DFT results

calcium rhodium copper antimonide (Ca₂Rh₃CuSb₄) in P-4m2, #115, neutral H interstitial, simulation box of 30 atoms by DFT-HSE06 → density of states within about 0.4 eV of the Fermi level 0.388 states/eV per atom
tantalum molybdenum chromium nitride (Ta₂Mo₃CrN₆) in C2/m, #12 by DFT-r2SCAN → density of states within about 0.4 eV of the Fermi level 0.396 states/eV per atom
Zr2Ti3VC6 in P4/mmm, Ta substituting for Ti (site 2 of 2), 1 in 12 by AM05 → density of states within about 0.4 eV of the Fermi level 0.294 states/eV per atom
Fe6Co4PtNi in Amm2, Ir substituting for Co (next to 5 Co, 8 Fe and 1 Ni), 1 in 12 by DFT-PBEsol → density of states within about 0.4 eV of the Fermi level 0.982 states/eV per atom, spin polarisation near the Fermi level -51.53 %, largest spin moment on one atom 2.747 μB
scandium molybdenum boride (Sc₂Mo₂B₃) in P-1, #2 by OFR2 → density of states within about 0.4 eV of the Fermi level 0.484 states/eV per atom
cesium vanadium bromide (Cs₂VBr₆) in Fm-3m, #225, Se substituting for Br, site fraction 1/24 by DFT-r2SCAN (remark: doubtful: the cells may differ in a second way, such as a distortion that only some of them made, so their differences needn't come from the stated change) → density of states within about 0.4 eV of the Fermi level 0.263 states/eV per atom, spin polarisation near the Fermi level 59.41 %, largest spin moment on one atom 1.081 μB
intermetallic Mg₆Ag₂Ga in P-3m1, #164, neutral Ga antisite on the Ag site, simulation box of 36 atoms by OFR2 → density of states within about 0.4 eV of the Fermi level 0.314 states/eV per atom
strontium magnesium platinum silicide (SrMgPt₂Si₂) in P-3m1, #164 by DFT-PBEsol → density of states within about 0.4 eV of the Fermi level 0.400 states/eV per atom
LaMn2Al2C in P4/mmm by GAM → density of states within about 0.4 eV of the Fermi level 0.679 states/eV per atom, spin polarisation near the Fermi level 12.40 %, largest spin moment on one atom 2.538 μB
dhcp Ag by GAM → density of states within about 0.4 eV of the Fermi level 0.279 states/eV per atom
hexagonal VB₂ by WC → density of states within about 0.4 eV of the Fermi level 0.400 states/eV per atom
hafnium gold nitride (Hf₃AuN) in Pm-3m, #221 by DFT-r2SCAN → density of states within about 0.4 eV of the Fermi level 0.518 states/eV per atom, shear modulus (Hill average) 92.94 GPa, Young's modulus (Hill average) 239.0 GPa, elastic constant C11 350.9 GPa, elastic constant C12 103.7 GPa, elastic constant C44 76.68 GPa
intermetallic RuRhCo in P3m1, #156, neutral Rh antisite on the Ru site, simulation box of 27 atoms by DFT-HSE06 → density of states within about 0.4 eV of the Fermi level 0.686 states/eV per atom, spin polarisation near the Fermi level -8.20 %, largest spin moment on one atom 2.342 μB
hafnium zirconium molybdenum nitride (HfZrMoN₃) in P6₃mc, #186 by DFT-HSE06 → density of states within about 0.4 eV of the Fermi level 0.383 states/eV per atom
niobium tungsten carbide (Nb₄W₂C₅) in C2, #5, vanadium substituting for W, 25% V substitution by MVS → density of states within about 0.4 eV of the Fermi level 0.392 states/eV per atom
tantalum tungsten vanadium sulfide (TaWV₂S₈) in Pmm2, #25 by r²SCAN+rVV10 → density of states within about 0.4 eV of the Fermi level 0.275 states/eV per atom, spin polarisation near the Fermi level -26.70 %, largest spin moment on one atom 1.255 μB